Simulation summary

We ran r2SCAN+U on delafossite CuCoO2 [R-3m] (at 300 K) and found that its 3rd-order/2nd-order force ratio in percent for thermal displacements with classical statistics is 14, its Γ_4ph as a percentage of Γ_total for heat-carrying phonons is 12 and its coherence contribution to lattice thermal conductivity in percent is 0.00. We ran DFT (r2SCAN) on RhSnTe [#14] and found that its Rh rms displacement from equilibrium along a, ⟨u_a²⟩^(1/2), at 298 K is 0.067 angstrom, its square root of the b-axis mean-square displacement of Rh at 298 K is 0.064 angstrom, its u_rms,∥c(Rh, 298 K) is 0.067 angstrom, its Sn rms displacement from equilibrium along a, ⟨u_a²⟩^(1/2), at 298 K is 0.077 angstrom, its square root of the b-axis mean-square displacement of Sn at 298 K is 0.075 angstrom and its u_rms,∥c(Sn, 298 K) is 0.075 angstrom.